{"formula": "Ga2AsPS6Se2", "sg": "P1", "xc": "r2SCAN", "ΔE_f [eV per atom]": -0.42}
{"formula": "Al4SnSiTe2", "sg": "I-4", "xc": "PET-OMat-S (machine-learned potential)", "ΔE_f [eV per atom]": -0.12}
{"formula": "Ti4SiSn", "sg": "C2/m", "xc": "r2SCAN", "ΔE_f [eV per atom]": -0.41}
{"formula": "Ga7NP6", "sg": "I-4m2, No. 119", "xc": "PET-OMAD-S (machine-learned potential)", "ΔE_f [eV per atom]": -0.35}
{"formula": "MgHgO2", "sg": "R-3m, No. 166", "xc": "LDA", "ΔE_f [eV per atom]": -1.81}
{"formula": "Pd9CdIn2", "sg": "P-3m1", "xc": "HSE06", "ΔE_f [eV per atom]": -0.53}
{"formula": "SrCaAu2Zn", "sg": "Imm2, No. 44", "xc": "LDA", "remark": "doubtful: it includes the strain energy of another functional's geometry", "ΔE_f [eV per atom]": -0.61}
{"formula": "TaIrAuNi", "sg": "I-4m2", "xc": "r2SCAN", "ΔE_f [eV per atom]": -0.30}